Calculated properties

Sr2Al2GeO7 (P21), at 300 K by r²SCAN => κL 3.5 W m⁻¹ K⁻¹, lattice contribution to thermal conductivity in the isotopically pure limit 3.5 W m⁻¹ K⁻¹, lattice thermal conductivity including grain-boundary scattering (100 nm grains) 2.2 W m⁻¹ K⁻¹, thermal diffusivity α (lattice only) 1.6 mm²/s, volumetric specific heat at constant volume 2.15 MJ/(m³ K), Cv-weighted anharmonic phonon linewidth as % of frequency 2.0
SrZnAsO (P-3m1), calculated at 300 K by r²SCAN => κL 8.3 W m⁻¹ K⁻¹, lattice contribution to thermal conductivity in the isotopically pure limit 8.4 W m⁻¹ K⁻¹, lattice thermal conductivity including grain-boundary scattering (100 nm grains) 4.7 W m⁻¹ K⁻¹, thermal diffusivity α (lattice only) 4.3 mm²/s, volumetric specific heat at constant volume 1.92 MJ/(m³ K), Cv-weighted anharmonic phonon linewidth as % of frequency 2.1
Mg6SnO8 (Fm-3m), calculated at 600 K by r²SCAN => κL 5.4 W m⁻¹ K⁻¹, lattice contribution to thermal conductivity in the isotopically pure limit 5.5 W m⁻¹ K⁻¹, lattice thermal conductivity including grain-boundary scattering (100 nm grains) 4.3 W m⁻¹ K⁻¹, thermal diffusivity α (lattice only) 1.5 mm²/s, volumetric specific heat at constant volume 3.70 MJ/(m³ K), Cv-weighted anharmonic phonon linewidth as % of frequency 4.0
Ba2SiSe4 (P21/m), calculated at 300 K by r2SCAN+rVV10 => lattice contribution to the thermal conductivity parallel to a 0.79 W m⁻¹ K⁻¹, κL,b 0.88 W m⁻¹ K⁻¹, κL,c 0.95 W m⁻¹ K⁻¹